DFT results

aqueous species WCl(OH)5²⁻, octahedral, triplet / ωB97M-V/SMD//B3LYP-D4 with no outer waters / W–Cl Wiberg bond index: 0.46 / WBI_min(W–OH): 0.57 / W–OH Wiberg bond order (highest value): 0.63